First-principles data

- MnCu2Ni (space group P4/mmm): DFT-r2SCAN near-Fermi-level density of states (DOS, window half-width ≈ 0.4 eV) 0.302 states/eV per atom, spin polarization P close to the Fermi level -10.81 %, highest spin magnetic moment among all atomic sites 3.909 μ_B
- NbMoCo2Si2 (space group Pmn2_1): r2SCAN+rVV10 near-Fermi-level density of states (DOS, window half-width ≈ 0.4 eV) 0.564 states/eV per atom, mixing enthalpy with respect to Pnma NbCoSi and Pnma MoCoSi -5.845 meV/atom
- CoMg4 (space group Pm-3m): LAK near-Fermi-level density of states (DOS, window half-width ≈ 0.4 eV) 0.526 states/eV per atom
- AgCuZnGeTe4 (space group I-4), Au dopant on an Ag site (AuAg), 1 in 4: HISS near-Fermi-level density of states (DOS, window half-width ≈ 0.4 eV) 0.022 states/eV per atom
- MgHf2Ga9 (space group P4/mmm), Ti dopant on a Hf site (TiHf), 1 in 8: DFT-HSE06 near-Fermi-level density of states (DOS, window half-width ≈ 0.4 eV) 0.348 states/eV per atom
- HfSb2 (space group I4/mcm), Zr substituting for Hf, 1 in 8: HSE12s near-Fermi-level density of states (DOS, window half-width ≈ 0.4 eV) 0.235 states/eV per atom
- ZrPt6Zn5 (space group C2/m), neutral Zn vacancy (VZn) (site 3 of 3), 36-atom cell: HISS (remark: doubtful) near-Fermi-level density of states (DOS, window half-width ≈ 0.4 eV) 0.202 states/eV per atom
- LaMnAl3 (space group Pm-3m): M06-SX near-Fermi-level density of states (DOS, window half-width ≈ 0.4 eV) 0.216 states/eV per atom
- Heusler FeCo2Ga, Nb dopant on a Fe site (NbFe), 1 in 8: DFT-r2SCAN (remark: doubtful: the average over energy may be far from the value at the Fermi level itself, and can even change the other way) near-Fermi-level density of states (DOS, window half-width ≈ 0.4 eV) 0.402 states/eV per atom, spin polarization P close to the Fermi level -3.49 %
- Ti8C5 (space group R-3m): WC near-Fermi-level density of states (DOS, window half-width ≈ 0.4 eV) 0.516 states/eV per atom
- In5GaTe4Se2 (space group P3m1), Pb substituting for In (site 4 of 5), 1 in 15: DFT-PBEsol near-Fermi-level density of states (DOS, window half-width ≈ 0.4 eV) 0.423 states/eV per atom
- HfTi3Ge2Si6 (space group C2), As dopant on a Ge site (AsGe) (10-fold site), 1 in 6: DFT (LDA) near-Fermi-level density of states (DOS, window half-width ≈ 0.4 eV) 0.342 states/eV per atom
- In6AsSb5 (space group P4mm), Pb dopant on an In site (PbIn) (next to 2 In and 8 Sb), 1 in 12: BEEF-vdW near-Fermi-level density of states (DOS, window half-width ≈ 0.4 eV) 0.382 states/eV per atom
- BaSc2Pt2 (space group I4/mmm), neutral Sc-on-Ba antisite, 25-atom cell: DFT-r2SCAN near-Fermi-level density of states (DOS, window half-width ≈ 0.4 eV) 0.864 states/eV per atom
- TiCu3Zn4 (space group P4/mmm), Li substituting for Cu (site 3 of 3), 1 in 12: BEEF-vdW near-Fermi-level density of states (DOS, window half-width ≈ 0.4 eV) 0.497 states/eV per atom
- MgScSe2 (space group P-3m1): r2SCAN+D3(BJ)-ATM+SOC near-Fermi-level density of states (DOS, window half-width ≈ 0.4 eV) 0.343 states/eV per atom